Within r2SCAN, Ra2AuSb (Fm-3m) is found to have a theoretical bandgap energy of 1.06 eV.